First-principles data

GaVO4 [I-4]
functional: hybrid DFT (HSE06)
smallest HSE06 direct gap between the first and second conduction bands near the band edge (up to 5 eV): 0.41 eV

ordered Ga0.5Al0.5N [Pmc2_1, orthorhombic]
functional: hybrid DFT (HSE06)
smallest HSE06 direct gap between the first and second conduction bands near the band edge (up to 5 eV): 2.14 eV

SnS2O8 [Pa-3, cubic], carriers: electrons
functional: hybrid DFT (HSE06)
smallest HSE06 direct gap between the first and second conduction bands near the band edge (up to 5 eV): 2.58 eV

Ruddlesden–Popper Sn2Ba3O7
functional: hybrid DFT (HSE06)
smallest HSE06 direct gap between the first and second conduction bands near the band edge (up to 5 eV): 1.83 eV

BaGe4O9 [P321, trigonal]
functional: hybrid DFT (HSE06)
smallest HSE06 direct gap between the first and second conduction bands near the band edge (up to 5 eV): 1.63 eV

Al2Ge3O9 [P321, trigonal], carriers: electrons
functional: hybrid DFT (HSE06)
smallest HSE06 direct gap between the first and second conduction bands near the band edge (up to 5 eV): 1.71 eV

SrEr2Te4 [R-3m], carriers: electrons
functional: hybrid DFT (HSE06)
remark: without spin-orbit coupling
smallest HSE06 direct gap between the first and second conduction bands near the band edge (up to 5 eV): 0.62 eV

GaScZnO4 [P2/m, monoclinic]
functional: hybrid DFT (HSE06)
smallest HSE06 direct gap between the first and second conduction bands near the band edge (up to 5 eV): 1.62 eV

Sn6SiO8 [P6_3mc, hexagonal]
functional: hybrid DFT (HSE06)
smallest HSE06 direct gap between the first and second conduction bands near the band edge (up to 5 eV): 0.55 eV

SnO5S [C2/c, monoclinic]
functional: hybrid DFT (HSE06)
smallest HSE06 direct gap between the first and second conduction bands near the band edge (up to 5 eV): 2.74 eV

TaGa2SbO8 [P2/c, monoclinic]
functional: hybrid DFT (HSE06)
smallest HSE06 direct gap between the first and second conduction bands near the band edge (up to 5 eV): 0.00 eV

InAlO3 [P63/mmc]
functional: hybrid DFT (HSE06)
smallest HSE06 direct gap between the first and second conduction bands near the band edge (up to 5 eV): 1.47 eV